Computed values

r2SCAN gives O-doped InAlP2 (P4̅m2), 1.56% O_P, 3.4×10²⁰ cm⁻³ (ordered alloy supercell, periodic charge-neutral doping, pristine r2SCAN lattice constants, SOC not included) (remark: not checked against measurements) a calculated mean energy of the minority-spin in-gap impurity band above the valence band maximum of 1.08 eV, a calculated lower edge of the spin-down (minority) in-gap impurity band relative to EV of 0.85 eV, a calculated in-gap impurity band (IB) upper edge for minority spin (VBM = 0) of 1.16 eV, a filling fraction of the minority-spin dopant-induced band in the bandgap of 0.0 %, a dopant (O) contribution to the spin-minority defect band in the gap of 11 % and a fraction of the minority-spin in-gap impurity band localized on the nearest neighbors of O of 44 %.